Computed values

InO7ScSi2 [C2] (biaxially strained by +1% in the (010) plane) was studied in SevenNet-l3i5 (machine-learned potential), where its volume equals 12.3 Å³ per atom.
Within DFT-LDA, CHfNV [R3m] is found to have a density of states within about 0.2 eV of the Fermi level of 0.429 states/eV per atom and a mean Fermi velocity of 4.162 10⁵ m/s.
Within PW91, La2ScAlO6 (lanthanum scandium aluminum oxide) [P4/mmm] is found to have a mean electron effective mass of 0.65 electron masses.
Within DFT (PBE), Ta4CoAl7 intermetallic [Imm2] is found to have a density of 8.524 g/cm³, a mean distance to the nearest neighbour of 2.718 Å, a lattice constant a of 3.898 Å, a lattice constant b of 3.963 Å, a lattice constant c of 24.51 Å and a mean distance from the Ta site to its 12 nearest neighbours of 2.826 Å.